Simulation summary

MACE-MPA-0 (machine-learned potential) run on Cs6OS2 [P-3m1, trigonal] finished: elastic constant C11 = 27.39 GPa, elastic constant C12 = 15.17 GPa, elastic constant C13 = 12.79 GPa, elastic constant C33 = 24.75 GPa, elastic constant C44 = -1.69 GPa, highest zone-centre vibration of the computed cell = 219.4 cm⁻¹
MACE-MPA-0 (machine-learned potential) run on In2Al2PSbAs2 [Pm] finished: longitudinal speed of sound in a polycrystal = 4.615 km/s, transverse speed of sound in a polycrystal = 2.420 km/s, elastic Debye temperature = 268.9 K